crystal & symmetry & system & method & remark & result \\
\hline
interstitial H in amorphous In-Zn-O with an In/Zn atomic ratio of 2/1 & - & mean over 9 sites with 3 In around the hydroxyl's O, Fermi level at the conduction band minimum, against ½H2 & DFT-HSE06 & a learned potential made the glass; not checked against measurements & formation energy (charge +1) -1.23 eV \\
CH$_{2}$CCH adsorbed on the TiSi$_{2}$ (131) facet terminated by silicon and titanium (C54 structure, a axis shortest, c axis longest) & - & - & RPBE//rev-vdW-DF2 & the same calculation in rev-vdW-DF2 missed its lab check & formation energy (against CH4(g) and H2(g)) 3.60 eV \\
F_i in amorphous In$_{2}$O$_{3}$ & - & at a site where it rests at charge -1 as a fluoride ion, with F bonded to In at 2.21 Å, In at 2.34 Å, Fermi level at the conduction band minimum, against ½F2 & HISS & a learned potential made the glass; not checked against measurements; one site in one model & formation energy (charge -1) -3.36 eV \\
Al(CH$_{3}$)$_{2}$Cl$_{2}$ on the mixed aluminum/cobalt-terminated CoAl (110) surface & - & - & optB88-vdW//rev-vdW-DF2 & the same calculation in rev-vdW-DF2 missed its lab check; a bond is so stretched that an adsorbate may be little more than its pieces; a pose with a barely broken bond is lower; some starts fell apart, so it may be short-lived & formation energy (against Al(s), CH4(g), HCl(g) and H2(g)) -3.24 eV \\
Cl occupying the oxygen site in underdense a-InGaZnO$_{4}$ (ρ = 4.75 g cm⁻³) & - & at an O site originally bonded to Ga at 1.88 Å, In at 2.10 Å, In at 2.22 Å, Zn at 2.48 Å, Fermi level at the conduction band minimum, against ½Cl2 and ½O2 & DD-PBE0 & a learned potential made the glass; not checked against measurements; one site in one model; may include the glass's own relaxation; includes a lasting rearrangement of the glass & formation energy (charge -1) 1.43 eV \\
EtCp adsorbed on Ru(10-15) & - & - & optB88-vdW//rev-vdW-DF2 & the same calculation in rev-vdW-DF2 missed its lab check & formation energy (against CH4(g) and H2(g)) 4.41 eV \\
CHCHCHCHCHCC adsorbed on Mo(110) & - & - & optB88-vdW//rev-vdW-DF2 & the same calculation in rev-vdW-DF2 missed its lab check & formation energy (against CH4(g) and H2(g)) 5.15 eV \\
CH$_{3}$NHCH$_{2}$* on Si-terminated CoSi$_{2}$(111) & - & - & r2SCAN+rVV10//rev-vdW-DF2 & the same calculation in rev-vdW-DF2 missed its lab check & formation energy (against CH4(g), NH3(g) and H2(g)) 1.41 eV \\
substitutional fluorine impurity (F_O) in an amorphous oxide of In and Zn in the atomic ratio 1:3 & - & at an O site originally bonded to Zn at 2.02 Å, In at 2.11 Å, In at 2.11 Å, In at 2.45 Å, Fermi level at the conduction band minimum, against ½F2 and ½O2 & DD-PBE0 & a learned potential made the glass; not checked against measurements; one site in one model & formation energy (charge +1) -1.03 eV \\
cyclo[CCHCHCHCH] adsorbed on Rh(111) precovered with 9.9 O per nm² & - & 1.01 nm² cell & RPBE//rev-vdW-DF2 & the same calculation in rev-vdW-DF2 missed its lab check on clean surfaces; the layer rearranges into a higher form than its reference, and a lower one may exist; the search may have missed a lower arrangement of the layer & formation energy (against CH4(g) and H2(g)) 8.28 eV; change in adsorption energy from the clean surface (positive if weaker) 1.62 eV \\
Pt(CO)2 adsorbed on Si-terminated PtSi(011) (axes b < a < c) & - & - & r2SCAN+rVV10//rev-vdW-DF2 & the same calculation in rev-vdW-DF2 missed its lab check & formation energy (against Pt(s), CH4(g), H2O(g) and H2(g)) 3.29 eV \\
near-interface C_Si in SiO$_{2}$/4H-SiC (polar faces) & - & 0.8 Å into the 4H-SiC from interface 1, the Si face, (0001), of 4H-SiC against SiO2, at a site bonded to 3 C + 1 O, Fermi level at the VBM of 4H-SiC, against graphite and Si & DFT-HSE06 & one site in one model; not converged with the cell's size; not checked against measurements & formation energy (charge -2) 10.78 eV \\
interstitial O$_{2}$ in an amorphous In–Ga–Zn oxide with atomic ratio In:Ga:Zn = 1:3:6 & - & at a site beside a void where it rests at charge 0 as a triplet O2 molecule, with O bonded to no metal, and O bonded to no metal, Fermi level at the conduction band minimum, against O2 gas & DD-PBE0 & a learned potential made the glass; not checked against measurements, and a related check on crystals missed; without dispersion; one site in one model; includes a lasting rearrangement of the glass & formation energy (charge -2) -2.30 eV \\
F_i in amorphous Ga$_{2}$O$_{3}$ & - & at a site where it rests at charge -1 as a fluoride ion, with F bonded to Ga at 2.03 Å, Ga at 2.06 Å, Ga at 2.29 Å, Fermi level at the conduction band minimum, against ½F2 & DFT-HSE06 & a learned potential made the glass; not checked against measurements; one site in one model & formation energy (charge -1) -3.73 eV \\
TiI3 adsorbed on Si/Ti-terminated Ti5Si3(0001) & - & - & r2SCAN+rVV10//rev-vdW-DF2 & the same calculation in rev-vdW-DF2 missed its lab check; run without spin, with rev-vdW-DF2's change with spin added; may be off by tenths of an eV, from the treatment of spin & formation energy (against Ti(s), HI(g) and H2(g)) -7.73 eV \\
Sc(MeCp)2 adsorbed on Al/Sc-terminated Al3Sc(111) & - & - & RPBE//rev-vdW-DF2 & the same calculation in rev-vdW-DF2 missed its lab check & formation energy (against Sc(s), CH4(g) and H2(g)) 12.30 eV \\
VN & P$\bar{6}$m2 & neutral N-site vacancy (v$_{\mathrm{N}}$) & PBEsol on r2SCAN geometries & not checked against measurements & formation energy (against N2) 3.91 eV \\
SiBrI adsorbed on the ScSi (010) face terminated by scandium and silicon (c axis shortest, b axis longest) & - & - & rev-vdW-DF2 & this method missed its lab check; some starts fell apart, so it may be short-lived & formation energy (against HBr(g), SiH4(g), HI(g) and H2(g)) -3.34 eV \\
O vacancy near the interface between monoclinic HfO$_{2}$(001) and amorphous SiO$_{2}$, HfO$_{2}$ on top & - & 3.5 Å into the amorphous SiO2 from interface 2, at a site bonded to 2 Si, Fermi level at the VBM of monoclinic HfO2, against O2 molecules & DFT-r2SCAN & one site in one model; not checked against measurements & formation energy (charge +1) 4.67 eV; formation energy (charge 0) 5.14 eV \\
interstitial N$_{2}$ in an amorphous In–Ga–Zn oxide with atomic ratio In:Ga:Zn = 5:1:6 & - & at a site beside a void where it rests at charge 0 as an N2 molecule, with N bonded to Zn at 2.43 Å, and N bonded to no metal, Fermi level at the conduction band minimum, against N2 gas & HSE06 (relaxed in HSE06) & a learned potential made the glass; not checked against measurements; without dispersion; one site in one model & formation energy (charge 0) 0.90 eV \\
an O vacancy near the interface of amorphous HfO2 on amorphous InGaZnO4 & - & 4.0 Å into the amorphous InGaZnO4 from interface 1, at a site bonded to 3 Ga, Fermi level at the VBM of amorphous InGaZnO4, against O2 molecules & HISS & one site in one model; includes a wider rearrangement of the stack; not converged with the cell's size; a lower structure may be missing; not checked against measurements & formation energy (charge +2) -2.96 eV \\
Si$_{2}$* on Al-terminated Al$_{3}$Ti(110) & - & - & RPBE//rev-vdW-DF2 & the same calculation in rev-vdW-DF2 missed its lab check & formation energy (against SiH4(g) and H2(g)) 0.07 eV \\
substitutional nitrogen impurity (N_O) in an amorphous oxide of Ga and Zn in the atomic ratio 5:1 & - & at an O site originally bonded to Ga at 1.86 Å, Ga at 1.89 Å, Ga at 1.98 Å, Fermi level at the conduction band minimum, against ½N2 and ½O2 & HISS & a learned potential made the glass; not checked against measurements, and a related check on crystals missed; a single hole may be bound too weakly; one site in one model; may include the glass's own relaxation & formation energy (charge 0) 4.49 eV \\
Me-amd adsorbed on Ni-terminated δ-Ni2Si(100) (axes b < a < c) & - & Me-amd: N,N'-dimethylacetamidinate & rev-vdW-DF2 & this method missed its lab check & formation energy (against CH4(g), NH3(g) and H2(g)) 2.91 eV \\
N_O in amorphous In-Ga-Zn-O (In:Ga:Zn = 2:1:2) & - & at an O site originally bonded to Ga at 1.82 Å, In at 2.17 Å, In at 2.27 Å, In at 2.31 Å, Fermi level at the conduction band minimum, against ½N2 and ½O2 & HSE06 (relaxed in HSE06) & a learned potential made the glass; not checked against measurements, and a related check on crystals missed; one site in one model & formation energy (charge 0) 4.74 eV; formation energy (charge -1) 3.42 eV \\
Al(CH3)Br adsorbed on W(110) & - & - & RPBE//rev-vdW-DF2 & the same calculation in rev-vdW-DF2 missed its lab check; a bond is so stretched that an adsorbate may be little more than its pieces; some starts fell apart, so it may be short-lived & formation energy (against Al(s), HBr(g), CH4(g) and H2(g)) -1.84 eV \\
interstitial fluorine in amorphous indium gallium zinc oxide (In:Ga:Zn = 3:2:1) & - & at a site where it rests at charge -1 as a fluoride ion, with F bonded to Zn at 2.09 Å, In at 2.15 Å, In at 2.34 Å, Fermi level at the conduction band minimum, against ½F2 & DD-PBE0 & a learned potential made the glass; not checked against measurements; one site in one model & formation energy (charge -1) -3.51 eV \\
IrCp(CO) adsorbed on Ir(111) & - & - & r2SCAN+rVV10//rev-vdW-DF2 & the same calculation in rev-vdW-DF2 missed its lab check & formation energy (against Ir(s), CH4(g), H2O(g) and H2(g)) 6.47 eV \\
interstitial F in amorphous In-Ga-Zn oxide (In:Ga:Zn = 2:3:1) & - & at a site where it rests at charge -1 as a fluoride ion, with F bonded to In at 2.21 Å, In at 2.23 Å, In at 2.44 Å, In at 2.46 Å, Fermi level at the conduction band minimum, against ½F2 & DD-PBE0 & a learned potential made the glass; not checked against measurements; one site in one model & formation energy (charge -1) -3.37 eV \\
F_O in amorphous In-Ga-Zn-O (In:Ga:Zn = 1:3:2) & - & mean over sites, Fermi level at the conduction band minimum, against ½F2 and ½O2 & HSE06 (relaxed in HSE06) & a learned potential made the glass; not checked against measurements & formation energy (charge +1) -0.15 eV \\
V_Si near the fully strained Si$_{0.75}$Ge$_{0.25}$/Si(001) heterointerface & - & 2.1 Å into the Si0.75Ge0.25 from interface 1, at a site bonded to 4 Si, Fermi level at the VBM of Si0.75Ge0.25, against Si & DFT-r2SCAN & one site in one model; a nearby site is lower; a lower state of another sort isn't counted; not checked against measurements & formation energy (charge +2) 4.32 eV; formation energy (charge +1) 4.03 eV; formation energy (charge 0) 3.78 eV \\
CH$_{3}$C(O)CHC(CH$_{2}$)O on MnP-type RhSi(011), Si-terminated, in the b < a < c axis setting & - & - & r2SCAN+rVV10//rev-vdW-DF2 & the same calculation in rev-vdW-DF2 missed its lab check & formation energy (against CH4(g), H2O(g) and H2(g)) 4.24 eV \\